| Formula | System | Theory | Result |
|---|---|---|---|
| gaseous CoMe(CO)2 | name: dicarbonyl(methyl)cobalt | ωB97X-D3(BJ) | shortest Co-C distance (center to ligand) 1.880 Å; longest Co-C distance (center to ligand) 1.993 Å; smallest C-Co-C angle 101 degrees; largest C-Co-C angle 147 degrees |
| gaseous Co(CO)2(NO)(N2)⁻ | doublet, in loosely held pieces, anion of: dicarbonyl(dinitrogen)(nitrosyl)cobalt | ωB97X-D3(BJ) | shortest Co-C distance 1.755 Å; shortest Co-N distance 1.709 Å |
| gaseous Co(EtCp)2⁺ | singlet, cation of: bis(ethylcyclopentadienyl)cobalt | ωB97X-D3(BJ) | shortest Co-C distance (center to ligand) 2.024 Å; longest Co-C distance (center to ligand) 2.054 Å; EtCp-Co-EtCp angle 179 degrees |
| gaseous Co(MeCp)(CO)2⁻ | doublet, anion of: dicarbonyl(methylcyclopentadienyl)cobalt | ωB97X-D3(BJ) | shortest Co-C distance (center to ligand) 1.784 Å; longest Co-C distance (center to ligand) 2.372 Å; C-Co-C angle 98 degrees; smallest C-Co-MeCp angle 130 degrees; largest C-Co-MeCp angle 132 degrees |